Simulation summary

1. reaction Co(CH₃N(CH₂)CH₂CH₂N(CH₃)CH₃)Cl₂* → CoCl₂* + CH₃N(CH₂)CH₂CH₂N(CH₃)CH₃* on Co/Si-terminated CoSi₂(110): rev-vdW-DF2 (remark: this method missed its lab check) activation barrier from the adsorbed reactant 0.43 eV
2. AlAs [F-43m], recoiling As atom, bonded to 4 Al, 144-atom cell at 0 K, kicked along [0.75 0.4 1], 54° from pointing at a bonded neighbour, on a line that passes 1.4 Å from the As atom 3.8 Å ahead, one trajectory after a recoil of 17.2 eV: r²SCAN molecular dynamics time of the highest potential energy 149.0 fs, distance of the struck atom from its site (at the highest potential energy) 4.91 Å, closest Al-Al approach in the cell 2.46 Å, closest Al-As approach in the cell 2.11 Å, closest As-As approach in the cell 2.10 Å
3. non-crystalline In-Zn oxide of metal composition In:Zn = 2:1, O atom (bonded to 4 In; 3.60 Å from the defect) at an O vacancy holding one H (charge +1; as H on metal; the missing O was bonded to 4 In; nearest metals In at 1.9 Å, In at 2.4 Å, In at 2.4 Å, In at 2.8 Å and Zn at 3.5 Å): r2SCAN meta-GGA (remark: such values missed their lab check; a learned potential made the glass) quadrupole coupling C_Q of ¹⁷O -2.87 MHz, field-gradient asymmetry η 0.63
4. (CH3)2NNH2 adsorbed on Ru(0001) precovered with 3.1 Me-amd per nm², 1.59 nm² cell, Me-amd: N,N'-dimethylacetamidinate: rev-vdW-DF2 net Bader charge on the adsorbate 0.02 e, work function change on adsorption -0.25 eV, highest harmonic wavenumber of the adsorbate 3305 cm-1
5. metal-insulator-metal stack (amorphous HfO₂, TiN(001) electrodes), Ti atom (bonded to 1 H at 1.77 Å and 6 N at 2.11 to 2.17 Å; bonded to the added H; 2.1 Å into the electrode from the electrode's outer plane) at interstitial H (3.2 Å into the electrode from the electrode's outer plane) in a stack: PBEsol ΔSCF on r²SCAN geometries (remark: atoms' shifts narrowly missed their lab check; one small model of the interface; the stack has a lower, rebuilt form) core-level Ti 2p binding-energy shift (relative to the same atom without the defect) -0.05 eV, initial-state part of the Ti 2p shift (relative to the same atom without the defect) -0.04 eV, final-state (screening) part of the Ti 2p shift (relative to the same atom without the defect) -0.01 eV
6. chlorinated α-Al2O3(0001), with 5.1 terminal Cl and 5.1 bridging OH per nm², Zr atom (in C6H18N3Zr; bonded to 3 N, and to O and Cl of the surface) of the adsorbed product of the step O-H* + Zr(NMe2)4 → O-Zr(NMe2)3* + HNMe2, coverage 0.73 per nm²: HSE06 ΔSCF on r²SCAN+rVV10 geometries (remark: not checked against measurements; the product may have lower forms; less sure for a transition metal in a compound) core-level Zr 3d5/2 binding-energy shift (relative to Zr bonded to 4 N in gaseous Zr(NMe2)4) 3.36 eV
7. zinc-blende ZnS [F-43m], N on S's site, net spin 0 μB at charge +1 and 1 μB at charge 0: HISS (remark: it has rearranged away from the named sites; a lower electronic state was found; the carrier changes its orbital on the way; one vibration describes it poorly; from an extrapolated curve; such barriers missed their lab check, and real ones can be far lower) classical capture barrier from the configuration-coordinate curves (electron capture at charge +1) 0.00 eV
8. amorphous GeS2, one HF molecule, at one cell's lowest site, centred 2.86 Å from the nearest atom of the undisturbed glass, closest contact H to S 2.09 Å, at rest: r²SCAN+rVV10 (remark: a learned potential made the glass) Bader charge of the molecule -0.09 e, bond length in the molecule 0.959 Å, largest displacement of an atom of the glass 0.19 Å, strain energy of the glass 0.04 eV
9. a-InGaZnO₄ at a low density of 4.75 g/cm³, O atom (bonded to 1 In, 1 Ga and 1 Zn; 2.89 Å from the defect) at an O vacancy (charge 0; the missing O was bonded to 2 In and 1 Ga; nearest metals In at 1.5 Å, Ga at 1.7 Å, Zn at 2.5 Å, In at 2.7 Å and Ga at 3.0 Å): HSE06 on r²SCAN geometries (remark: such values missed their lab check; a learned potential made the glass; includes a lasting rearrangement of the glass) quadrupole coupling C_Q of ¹⁷O -3.19 MHz
10. bare Ir(111), Nb atom (bonded to 5 Cl, and to 3 Ir of the surface) of intact adsorbed NbCl5, coverage 0.98 per nm²: r²SCAN+rVV10 shortest bond length Nb-Cl 2.34 Å, longest bond length Nb-Cl 2.59 Å, shortest bond length Nb-Ir (to the surface) 2.48 Å, longest bond length Nb-Ir (to the surface) 2.95 Å, height above the adsorbate-free surface's top heavy atom 2.3 Å
11. substitutional Au on the Ta site in amorphous TaB₂, unweighted average over sites: RPBE on r²SCAN geometries (remark: not checked against measurements; a learned potential made the glass) substitution energy (against bulk Au and bulk Ta) 3.24 eV
12. layered hexagonal (held flat) Al0.75Sc0.25N with O on 6.25% of the anion sites and compensating vacancies on 2.08% of the cation sites, clamped to the wurtzite phase's (0001) plane at -3% biaxial strain, one quasi-random Al35Sc12N45O3 cell: r2SCAN meta-GGA (remark: not checked against measurements) lattice constant a 3.128 Å, lattice constant c 4.712 Å
13. Hf at the Cu/TiN coincidence phase boundary with (111) planes facing each other and Ti-terminated TiN, on the highest-compression Cu site, 1 solute per 0.66 nm², 4:3 surface-cell ratio, 30° in-plane rotation, TiN under -2.4% and -2.4% strain: r2SCAN meta-GGA (remark: not checked against measurements; an idealized interface, with no sites tried inside the TiN) segregation energy from a substitutional site in bulk Cu (negative if bound) -0.05 eV
14. single cobalt atom on the (0001) face of magnesium: transition-state theory on r²SCAN+rVV10 (remark: this method missed its lab check on barriers; the search for paths was incomplete; the prefactor is assumed, and may be tenfold off) rate per path of exchange with a surface atom (25 °C) 14 s⁻¹, rate per path of exchange with a surface atom (100 °C) 2500 s⁻¹, rate per path of exchange with a surface atom (250 °C) 920000 s⁻¹, rate per path of exchange with a surface atom (400 °C) 2.5e+07 s⁻¹
15. a-SiC:H with 42 at.% H (modeled as Si₄₀C₄₄H₆₀), reaction Si-H + CH3OH → Si-OCH3 + H2 of one molecule with one Si-H bond, at one 1.5 Å bond picked for a low transition state and for a low product, with the attacked Si bonded to 1 H and 3 C, and the leaving H to 1 Si: PBE0-D3(BJ) on r²SCAN+rVV10 geometries (remark: barely checked against measurements; the glass is a bond-switching model; probably about 0.2 eV too low, to judge by coupled cluster on molecules) transition-state energy (relative to the free gas and the empty glass) 1.44 eV, activation barrier (from the molecule's lowest state beside the bond) 1.63 eV
16. hexagonal La₂O₃(0001) hydroxylated to 10.0 OH groups per nm², band of the Hf-O stretch of OH bonded to Hf and La (one mode per cell) at the reacting site after the step O-H* + O-HfCl3* → (O)2HfCl2* + HCl (earlier: HfCl4 binds at O-H and loses Cl as HCl), A_cell = 1.2 nm²: rev-vdW-DF2 (remark: not checked against measurements; one of several forms of this termination; the product may have lower forms) infrared intensity (per cell, field normal to the surface) 7.7 km/mol
17. rearranged amorphous Si₃N₄ with NH₂ and NH groups, one impact of a neutral 50 eV Ar atom, angle of incidence 55° (normal = 0°), 1.34 Å from H 2.4 Å below the top and 1.36 Å from N 3.0 Å below the top, 0 K: RPBE molecular dynamics (remark: not checked against measurements; one trajectory, not a mean; a learned potential made the glass) greatest depth of the Ar (below the host's highest atom, negative above it) 2.09 Å, greatest recoil energy of any of the slab's atoms 6.88 eV
18. β-phase ZrF₄(1̄11), ligand transfer F* + GaCl3 → Cl* + GaFCl2, which hands Cl to a top Zr atom (originally bonded to 6 F), A = 1.80 nm² per surface cell: HSE06-D3(BJ)//r²SCAN+rVV10 (remark: not checked against measurements) adsorption energy before reaction (negative if bound) -1.13 eV, reaction energy (from the separated reactants to the separated products) 0.62 eV, reaction energy (from the separated reactants to the adsorbed products, before desorption) -0.52 eV, desorption energy of the gaseous product 1.14 eV
19. hydroxyl-covered monoclinic ZrO₂(1̄11) with a bridging OH density of 4.5 × 10¹⁴ cm⁻², surface O atom (bonded to 3 Zr, and to Si of the adsorbate; 0.9 Å below the adsorbate-free surface's top heavy atom) beside intact adsorbed SiF4, 0.75 nm⁻² coverage: r²SCAN on r²SCAN+rVV10 geometries (remark: a bond of the surface opens) Bader charge of O (ground state) -1.46 e, Bader charge of O (with the core hole, counting its charge) -0.88 e
20. a-In–Ga–Zn–O with cation ratio In:Ga:Zn = 3:1:2, In atom (bonded to 5 O; to 6 O without the defect; 3.13 Å from the defect) at an O vacancy with one H 2.8 Å away (charge -1; as H on metal; the missing O was bonded to 1 In, 1 Ga and 2 Zn; the metals nearest to the vacant site are Ga at 1.5 Å, In at 1.8 Å, Zn at 2.7 Å, Zn at 2.9 Å and Zn at 3.0 Å): LAK on r²SCAN geometries (remark: such values missed their lab check, which had only other elements; a learned potential made the glass; it may ionize in a larger cell; metals trap two of the electrons, and in HSE06 such forms are almost never as stable as charge +1) quadrupole coupling C_Q of ¹¹⁵In -429 MHz
21. SiCl₃OC(CH₃)(CHC(CH₃)(O))(ads) → acac(ads) + SiCl₃(ads) on ScSi(010) with Sc/Si termination (axes c < a < b), acac: acetylacetonate: r²SCAN+rVV10//rev-vdW-DF2 (remark: not checked against measurements; a lower, chelated state may have been missed) reaction energy (each species adsorbed separately) -1.53 eV
22. zircon-type HfSiO₄, P substitutional on Si next to a Ti substitutional on Hf, charge -2, spin 1/2, about C1 symmetry, nucleus: O with 1 Si at 1.62 Å, 1 Ti at 2.11 Å and 1 Hf at 2.21 Å, 2.11 Å from the atom with the most spin: HSE06 hybrid DFT principal ¹⁷O hyperfine value (smallest in size) 3.05 MHz, principal ¹⁷O hyperfine value (middle in size) 5.33 MHz, principal ¹⁷O hyperfine value (largest in size) 7.05 MHz, core-polarization part of the isotropic ¹⁷O hyperfine coupling -0.11 MHz
23. gas-phase reaction WCl5(NCMe) → WCl5 + MeCN, NCMe: acetonitrile: ωB97M-V//PBE0-D3(BJ) (remark: this method missed its lab check; spin-orbit coupling is treated only roughly) Gibbs energy of reaction at 298 K and 1 bar 30 kJ/mol, Gibbs energy of reaction at 500 K and 1 bar 0.0 kJ/mol, Gibbs energy of reaction at 700 K and 1 bar -30 kJ/mol
24. sandwich of non-crystalline Al₂O₃ between molybdenum (110) slabs enriched in oxygen by 6.2 atoms per nm², Mo atom (bonded to 1 O at 2.47 Å, 1 Cl at 2.48 Å and 9 Mo at 2.53 to 3.23 Å; bonded to the added Cl; in the electrode's outer plane) at interstitial Cl (2.2 Å into the amorphous Al2O3 from the electrode's outer plane) in a stack: r2SCAN meta-GGA (remark: one small model of the interface; the stack has a lower, rebuilt form; includes a wider rearrangement of the stack) Bader charge of Mo (ground state) 0.28 e